Computed values

FeCoB2 (Pmn2_1, #31), +1% equibiaxial strain in (001) by PBEsol -> a 3.017 Å, lattice parameter b 5.294 Å, unit cell dimension c 3.900 Å, density 7.271 g/cc, average nearest-neighbor distance ⟨dNN⟩ 1.955 Å, minimum first-shell coordination distance d_min of B 1.821 Å
Sr2CaTi3O9 (Cmmm, #65) by LDA -> a 5.439 Å, lattice parameter b 16.30 Å, unit cell dimension c 3.845 Å, density 4.899 g/cc, average nearest-neighbor distance ⟨dNN⟩ 2.076 Å
Sb4Al2P3As3 (P3m1, #156), under 4 GPa by PBE+D3(BJ) -> a 3.767 Å, unit cell dimension c 24.14 Å, density 4.806 g/cc, average nearest-neighbor distance ⟨dNN⟩ 2.496 Å, minimum first-shell coordination distance d_min of Sb 2.587 Å, distance from antimony to the furthest atom in its first coordination sphere 2.674 Å
Si3C2Ge (P3m1) by PBE -> a 3.212 Å, unit cell dimension c 8.865 Å, density 3.792 g/cc, average nearest-neighbor distance ⟨dNN⟩ 1.991 Å
ZrGeSi2O8 (C2/m, #12), under 8 GPa by r2SCAN -> a 8.670 Å, lattice parameter b 5.770 Å, unit cell dimension c 4.381 Å, density 5.277 g/cc, average nearest-neighbor distance ⟨dNN⟩ 1.807 Å, minimum first-shell coordination distance d_min of O 1.738 Å
InGaN2 (P3m1, #156) by PBEsol -> a 3.354 Å, unit cell dimension c 5.500 Å, density 6.587 g/cc, average nearest-neighbor distance ⟨dNN⟩ 1.993 Å
AlGa2N3 (Cc, #9), -1.5% uniaxial deformation along [100] by PBEsol -> a 5.376 Å, lattice parameter b 9.507 Å, unit cell dimension c 5.441 Å, density 5.254 g/cc, average nearest-neighbor distance ⟨dNN⟩ 1.903 Å, minimum first-shell coordination distance d_min of Ga 1.936 Å
Sc5InN6 (P4/mmm, #123) by PBEsol -> a 3.181 Å, unit cell dimension c 13.57 Å, density 5.123 g/cc, average nearest-neighbor distance ⟨dNN⟩ 2.224 Å
Si5GeN8 (Pm, #6), +1.5% uniaxial deformation along [100] by PBEsol -> a 7.812 Å, lattice parameter b 2.943 Å, unit cell dimension c 7.720 Å, density 3.523 g/cc, average nearest-neighbor distance ⟨dNN⟩ 1.750 Å, minimum first-shell coordination distance d_min of N 1.723 Å
TiCoSi (P-62m, #189) by PBE -> a 6.023 Å, unit cell dimension c 3.712 Å, density 5.762 g/cc, average nearest-neighbor distance ⟨dNN⟩ 2.414 Å, minimum first-shell coordination distance d_min of Ti 2.574 Å, distance from titanium to the furthest atom in its first coordination sphere 3.088 Å
MnVO4 (Cmcm), -1.5% uniaxial strain along [100] by LDA -> a 5.402 Å, lattice parameter b 8.217 Å, unit cell dimension c 5.668 Å, density 4.484 g/cc, average nearest-neighbor distance ⟨dNN⟩ 1.738 Å, minimum first-shell coordination distance d_min of Mn 1.852 Å
Ba4Al2TaNbO12 (I4/mmm) by PBE -> a 5.704 Å, unit cell dimension c 16.16 Å, density 6.754 g/cc, average nearest-neighbor distance ⟨dNN⟩ 2.146 Å